Calculated properties

* hexagonal perovskite Ba3MgIr2O9, double counting: following, kelvin: 600, wavelength: 633: r2SCAN+DMFT at 600 K with no U on the anions, paramagnetic DMFT energy of the lowest plasmon for the most conductive or the average polarisation 1.59 eV
* yttrium rhenium oxide (YReO4) (No. 63), double counting: following, bands: r2scan, kelvin: 600, wavelength: 633: r2SCAN+DMFT at 600 K with no U on the anions, paramagnetic DMFT energy of the lowest plasmon for the most conductive or the average polarisation 2.29 eV
* scandium titanium nitride (Sc5Ti3N8) (No. 166): r2SCAN+DMFT at 600 K with no U on the anions, paramagnetic DMFT energy of the lowest plasmon for the most conductive or the average polarisation 1.84 eV
* Ti4O5 (P4/n), double counting: following, bands: r2scan, kelvin: 600, wavelength: 5000: r2SCAN+DMFT at 600 K with no U on the anions, paramagnetic DMFT energy of the lowest plasmon for the most conductive or the average polarisation 3.30 eV
* lanthanum iridium oxide (LaIr2O6) (No. 162): r2SCAN+DMFT at 600 K with no U on the anions, paramagnetic (remark: as a metal, which may be false) DMFT energy of the lowest plasmon for the most conductive or the average polarisation 1.22 eV